DFT results

## m-zirconia, Cl_{O}–V_{O} center, charge -1, on the O site with 3 Zr at 2.05 to 2.16 Å, atom: Cl with 5 Zr at 2.43 to 3.30 Å and 8 O at 2.71 to 3.08 Å, part of the defect
HSE06 ΔSCF on r2SCAN geometries results
remark: such values missed their lab check, which had only other elements
Cl 2p XPS chemical shift vs. Cl on the O site (q = +1): -0.65 eV